DFT (r2SCAN) run on TiSi2-type Al2Ru(001) surface, 6.6 Å slab finished: vacuum work function = 4.46 eV
hybrid DFT (HSE06) run on Sc3GeTe2(001) surface [#70], 12.0 Å slab finished: vacuum work function = 3.61 eV
DFT (r2SCAN) run on Hf5Te4(110) surface [#87], 22.5 Å slab finished: vacuum work function = 3.48 eV
DFT-PBEsol run on GdCuGe [P63/mmc], (11-20) surface, 4.2 Å film finished: vacuum work function = 3.88 eV
WC run on ZnY5(110) surface [#123], 10.0 Å slab finished: vacuum work function = 2.21 eV
SCAN+rVV10 run on IrYCa, slab cut parallel to the (110) plane, ~7 Å thick, outermost Ca replaced by Mg finished: vacuum work function = 3.52 eV
hybrid DFT (HSE06) run on Cu5ZrSc4(110) surface [#123], 9.0 Å slab finished: vacuum work function = 3.66 eV
hybrid DFT (HSE06) run on Ga2ZnPd2Y(11-20) surface [#164], 8.5 Å slab finished: vacuum work function = 4.26 eV
DFT-PBEsol run on Sc5Au4In [P4/mmm], (101) surface, 9.9 Å film finished: vacuum work function = 3.82 eV
DFT-PBEsol run on KNa2CrO4 [I-42m], (100) surface, 14.4 Å film finished: vacuum work function = 3.30 eV
hybrid DFT (HSE06) run on Bi2LaSb2(001) surface [#63], 4.7 Å slab finished: vacuum work function = 3.48 eV
DFT-PBEsol run on Al3Pd7(110) surface [#12], 7.7 Å slab finished: vacuum work function = 4.67 eV
DFT (r2SCAN) run on RuWB4(11-20) surface [#187], 7.3 Å slab finished: vacuum work function = 4.76 eV
hybrid DFT (HSE06) run on tantalum diarsenide (TaAs2), slab cut parallel to the (101) plane, ~10 Å thick, outermost As replaced by P finished: vacuum work function = 5.10 eV
DFT (r2SCAN) run on MoPt5 [Cmmm], (010) surface, 11.8 Å film finished: vacuum work function = 5.21 eV
DFT (r2SCAN) run on In3Ag8(110) surface [#12], 3.7 Å slab finished: vacuum work function = 4.14 eV